Computed values

[r²SCAN+U] double perovskite barium manganese tungstate, neutral tungsten-site vacancy, W-rich: ΔE_f = 7.40 eV
[DFT-r2SCAN] Ti3Mo3B4 [Amm2], (120) surface: surface energy = 3.27 J/m²
[DFT-r2SCAN] MgZn2Te3(0 1 0) surface [Cc, #9]: surface energy = 0.33 J/m²
[r²SCAN+rVV10] Ba2ZnUO6 [Fm-3m, #225]: average volume per atom = 14.6 Å^3/atom